When Sr12MgZn5 [Immm] is calculated with r2SCAN, the site-resolved magnetic moment (Mg) is -0.05 μB.

We ran r2SCAN on cubic Ni3In [Pm-3m, No. 221] and found that its site-resolved magnetic moment (Ni) is 0.36 μB.

We ran r2SCAN on orthorhombic LaUPu2O8 [Pmmm, No. 47] and found that its site-resolved magnetic moment (U) is 0.73 μB and its site-resolved magnetic moment (Pu) is 3.72 μB.

When monoclinic BaCuMnSe3 [P21/m, No. 11] is calculated with r2SCAN, the site-resolved magnetic moment (Cu) is -0.08 μB and the site-resolved magnetic moment (Mn) is 4.02 μB.

We ran r2SCAN on tetragonal Ni2RhAu [P4/mmm, No. 123] and found that its site-resolved magnetic moment (Ni) is 0.87 μB and its site-resolved magnetic moment (Rh) is 0.97 μB.

We ran r2SCAN on tetragonal EuThV2O8 [I-4m2, No. 119] and found that its site-resolved magnetic moment (Eu) is 6.46 μB.

When Cs4PuF10 [I4/m] is calculated with r2SCAN, the site-resolved magnetic moment (Pu) is 2.47 μB.

When orthorhombic Ni2IrS4 [Imma, No. 74] is calculated with r2SCAN, the site-resolved magnetic moment (Ir) is 0.09 μB.

When orthorhombic Ba12SrAg5 [Immm, No. 71] is calculated with r2SCAN, the site-resolved magnetic moment (Sr) is -0.14 μB.

When KCdNpBr6 [P-31c] is calculated with r2SCAN+U, the site-resolved magnetic moment (Np) is 3.78 μB.

We ran r2SCAN+U on monoclinic Sr3NiInO6 [C2/c, No. 15] and found that its site-resolved magnetic moment (Ni) is 0.98 μB.

We ran r2SCAN+U on monoclinic YCrF5 [P21/c, No. 14] and found that its site-resolved magnetic moment (Cr) is 3.05 μB.